DFT results

Task: estimate the r²SCAN result for ScTiIr [Pnma, No. 62].
Answer: magnetization M 0.00 Bohr magnetons per atom

Task: estimate the r²SCAN result for Mg5ZrPd4 [P4/mmm].
Answer: magnetization M 0.00 Bohr magnetons per atom